DFT results

## hcp Al, -0.8% uniaxial strain along [0001]
GGA-PBEsol results
D(E) averaged from about 0.2 eV below to about 0.2 eV above EF: 0.423 states/eV per atom
avg. Fermi velocity vF: 14.59 10⁵ m/s

## Al3GeN (Pm-3m), at 12 GPa
HSE results
D(E) averaged from about 0.2 eV below to about 0.2 eV above EF: 0.160 states/eV per atom

## MnPt3Fe4 (C2/m)
HISS results
D(E) averaged from about 0.2 eV below to about 0.2 eV above EF: 0.328 states/eV per atom
spin polarisation in the vicinity of the Fermi level: -42.67 %
maximum site-projected spin moment: 4.061 Bohr magnetons

## RhCoMnHf (F-43m), +0.5% uniaxial strain along [001]
rMS-RPBEl results
D(E) averaged from about 0.2 eV below to about 0.2 eV above EF: 0.382 states/eV per atom
avg. Fermi velocity vF: 4.167 10⁵ m/s
spin polarisation in the vicinity of the Fermi level: 61.10 %
maximum site-projected spin moment: 3.816 Bohr magnetons

## PbSnMo6 (P4/mmm)
r²SCAN results
D(E) averaged from about 0.2 eV below to about 0.2 eV above EF: 0.903 states/eV per atom
Voigt–Reuss–Hill shear modulus: 51.00 GPa
isotropic Young's modulus in the Voigt–Reuss–Hill (VRH) scheme: 141.9 GPa
single-crystal elastic constant C11: 351.8 GPa
single-crystal elastic constant C12: 104.4 GPa
single-crystal elastic constant C13: 193.5 GPa

## Y4Na4Ba (I4/mmm)
GGA-PBEsol results
D(E) averaged from about 0.2 eV below to about 0.2 eV above EF: 1.358 states/eV per atom
single-crystal elastic constant C11: 43.40 GPa
single-crystal elastic constant C12: -0.55 GPa
single-crystal elastic constant C13: 16.15 GPa
single-crystal elastic constant C33: 27.65 GPa
single-crystal elastic constant C44: 11.25 GPa

## Al2VHfN2 (Amm2)
LDA results
D(E) averaged from about 0.2 eV below to about 0.2 eV above EF: 0.567 states/eV per atom

## Hf3Ti2In3 (Immm), +3.6% shear strain between [001] and [100]
r2SCAN+SOC results
D(E) averaged from about 0.2 eV below to about 0.2 eV above EF: 0.742 states/eV per atom

## Cu5AgNi (R3m), +2% biaxial strain in the (0001) plane
r²SCAN results
D(E) averaged from about 0.2 eV below to about 0.2 eV above EF: 0.428 states/eV per atom
ΔE vs. the undeformed cell: 8.211 meV/atom
average in-plane stress (tensile positive): 5.083 GPa

## In3As2Sb (Immm)
r²SCAN results
D(E) averaged from about 0.2 eV below to about 0.2 eV above EF: 0.514 states/eV per atom

## Mn2NbTe6 (C2/m)
rVV10 results
D(E) averaged from about 0.2 eV below to about 0.2 eV above EF: 0.469 states/eV per atom
spin polarisation in the vicinity of the Fermi level: -39.99 %
maximum site-projected spin moment: 2.591 Bohr magnetons

## AuCu4NiSn2 (Amm2)
r²SCAN results
D(E) averaged from about 0.2 eV below to about 0.2 eV above EF: 0.380 states/eV per atom

## Hf2ZrS (Cmcm)
optB88-vdW results
D(E) averaged from about 0.2 eV below to about 0.2 eV above EF: 0.552 states/eV per atom

## Al3BN2Sb2 (Pm), on the lattice of Ga3BN2Sb2
HSE06+D3(BJ) results
D(E) averaged from about 0.2 eV below to about 0.2 eV above EF: 0.196 states/eV per atom

## Ga2Lu6N (Fm-3m)
r²SCAN results
D(E) averaged from about 0.2 eV below to about 0.2 eV above EF: 0.822 states/eV per atom
Voigt–Reuss–Hill shear modulus: 46.55 GPa
isotropic Young's modulus in the Voigt–Reuss–Hill (VRH) scheme: 115.5 GPa
single-crystal elastic constant C11: 125.4 GPa
single-crystal elastic constant C12: 48.86 GPa
single-crystal elastic constant C44: 53.09 GPa

## WCrPb2O6 (Fm-3m)
HSE results
D(E) averaged from about 0.2 eV below to about 0.2 eV above EF: 0.161 states/eV per atom
spin polarisation in the vicinity of the Fermi level: -100 %
maximum site-projected spin moment: 2.666 Bohr magnetons

## Rh5Ge (C2/m), -1.5% biaxial strain in the (001) plane
r²SCAN results
D(E) averaged from about 0.2 eV below to about 0.2 eV above EF: 1.091 states/eV per atom
ΔE vs. the undeformed cell: 10.01 meV/atom
average in-plane stress (tensile positive): -7.985 GPa

## HgZn3MnZr (R3m), +2.4% uniaxial strain along [0001], other dimensions held
HSE results
D(E) averaged from about 0.2 eV below to about 0.2 eV above EF: 0.624 states/eV per atom
spin polarisation in the vicinity of the Fermi level: -29.01 %
maximum site-projected spin moment: 4.180 Bohr magnetons

## PtCo3Fe (P2_1/m), +1.5% biaxial strain in the (001) plane
HISS results
remark: doubtful: the cells may be in different spin or electronic states, so their differences needn't come from the stated change
D(E) averaged from about 0.2 eV below to about 0.2 eV above EF: 0.219 states/eV per atom
spin polarisation in the vicinity of the Fermi level: -21.45 %
maximum site-projected spin moment: 3.359 Bohr magnetons

## GaAgTi (P6_3/mmc), +1% biaxial strain in the (0001) plane
optB88-vdW results
D(E) averaged from about 0.2 eV below to about 0.2 eV above EF: 0.919 states/eV per atom

## Y3Ga2SiGe (Cm)
r²SCAN results
D(E) averaged from about 0.2 eV below to about 0.2 eV above EF: 0.489 states/eV per atom

## Ag3Cl5 (C2/m), +2% uniaxial strain along [010]
vdW-DF2 results
D(E) averaged from about 0.2 eV below to about 0.2 eV above EF: 0.377 states/eV per atom
ΔE vs. the undeformed cell: 0.197 meV/atom
axial stress under uniaxial loading (tensile positive): 0.433 GPa

## Ga3Ag4MgCa2 (P-4m2)
GGA-PBEsol results
D(E) averaged from about 0.2 eV below to about 0.2 eV above EF: 0.467 states/eV per atom

## SnZr4C2Se (P-6m2)
vdW-DF3-opt2 results
D(E) averaged from about 0.2 eV below to about 0.2 eV above EF: 0.361 states/eV per atom